First-principles data

MnZnTe2 (P-3m1) by PBEsol (remark: not the ground state) → ΔH_f -0.03 eV per atom
TiReGe (P-62m) by LDA (remark: doubtful: it includes the strain energy of another functional's geometry) → ΔH_f -0.50 eV per atom
ordered Sr0.5Ba0.5PbS3 (I-42m) by revTPSS (remark: doubtful: it includes the strain energy of another functional's geometry) → ΔH_f -0.97 eV per atom
Sc4Al3N7 (R-3m), R-3m atomic arrangement with 29% mixed pairs by MACE-MPA-0 (machine-learned potential) → ΔH_f -1.59 eV per atom
ScZnTl (P63/mmc) by PBEsol → ΔH_f -0.27 eV per atom
zinc-blende magnesium selenide (F-43m) by PBE → ΔH_f -1.25 eV per atom; vs lab value: MgSe (phase not stated): formation enthalpy -272.9 kJ/mol
YGaTe2H2 (Pmm2) by PBEsol → ΔH_f -0.42 eV per atom
Ba3Pb3Nb4S16 (C2/m) by PET-OMAD-S (machine-learned potential) → ΔH_f -1.05 eV per atom
Na4Ga4SSe7 (P3m1) by LDA (remark: doubtful: it includes the strain energy of another functional's geometry) → ΔH_f -0.19 eV per atom
CuBiF4 (R-3m) by SevenNet-0 (machine-learned potential) → ΔH_f -1.79 eV per atom
La2Au4AgGa (R-3m) by PW91 → ΔH_f -0.57 eV per atom
DyZnTl (P63/mmc) by MACE-MPA-0 (machine-learned potential) → ΔH_f -0.32 eV per atom
TiTaNb2N4 (P3m1) by PBEsol → ΔH_f -1.44 eV per atom
ordered Ge0.125Si0.875C (P3m1) by PBEsol → ΔH_f -0.19 eV per atom
Ba2CaHf3O9 (Amm2) by PBE (remark: doubtful) → ΔH_f -3.27 eV per atom
SrPb2Zr2Nb2O12 (R-3m) by PBEsol → ΔH_f -2.72 eV per atom
TiSnTaS6, isolated sheet by LDA → ΔH_f -0.94 eV per atom
ordered Pb3CdS1.5Se2.5 (Pm) by LDA (remark: doubtful: it includes the strain energy of another functional's geometry) → ΔH_f -0.51 eV per atom
Li3Cl2F (I4/mmm) by PBEsol → ΔH_f -2.16 eV per atom
Li3LaPSb (P3m1) by PW91 (remark: doubtful: it includes the strain energy of another functional's geometry) → ΔH_f -0.95 eV per atom
ordered Ba0.5Sr0.5WO4 (I-4) by WC (remark: doubtful: it includes the strain energy of another functional's geometry) → ΔH_f -2.69 eV per atom
ordered Ta0.5Nb0.5WSe4 (P-6m2) by vdW-DF-C09 → ΔH_f -0.70 eV per atom
ordered Hg0.2Zn0.8S (I-4m2) by PET-MAD-S 1.6 (machine-learned potential) → ΔH_f -0.85 eV per atom
NaPbI3 (Pm-3m) by PBE → ΔH_f -0.85 eV per atom